Simulation summary

Task: estimate the ωB97X-D3(BJ) result for gaseous Ti(OtBu)4⁺ (doublet, cation of: tetrakis(tert-butoxo)titanium).
Answer: shortest center-to-ligand Ti-O distance 1.738 angstrom, longest centre–ligand distance r_max(Ti–O) 2.045 angstrom, O-Ti-O bond angle (min.) 106 ° and widest O–Ti–O angle 113 °